Cu2MnZrS4 [I-42m] / r2SCAN / pressure coefficient of the band gap dE_g/dP 2.5 meV/GPa / computed ∂E_g/∂(ln V) -0.18 eV / computed hydrostatic deformation potential of the lowest direct gap (dE/d ln V) -0.18 eV / logarithmic volume derivative of the magnetic moment 0.12 / bulk modulus 73.8 GPa
LaF3 [P6_3cm, #185] / r2SCAN / pressure coefficient of the band gap dE_g/dP 43.5 meV/GPa / computed ∂E_g/∂(ln V) -4.85 eV / computed hydrostatic deformation potential of the lowest direct gap (dE/d ln V) -4.85 eV / bulk modulus 112 GPa [measured: LaF3 (phase not stated): bulk modulus = 160.5 GPa (high-pressure phase)]
Cu2InAlTe4 [I-4] / r²SCAN+rVV10 / pressure coefficient of the band gap dE_g/dP 66.8 meV/GPa / computed ∂E_g/∂(ln V) -3.69 eV / computed hydrostatic deformation potential of the lowest direct gap (dE/d ln V) -3.83 eV / bulk modulus 55.3 GPa
Gd3YO6 [R-3] / r2SCAN / pressure coefficient of the band gap dE_g/dP 20.7 meV/GPa / computed ∂E_g/∂(ln V) -2.95 eV / computed hydrostatic deformation potential of the lowest direct gap (dE/d ln V) -3.16 eV / logarithmic volume derivative of the magnetic moment 0.02 / bulk modulus 142 GPa